Computed values

Calculations on the carbon-carbon pair (C_Si–C_N) in beta-silicon nitride (charge 0, Cs symmetry, local vibrational mode: the highest of 3, in a phonon gap) with r2SCAN meta-GGA (remark: may lie within the host's longitudinal optical band) yield a displacement angle θ from the c axis (defect C nearest N) of 36 degrees.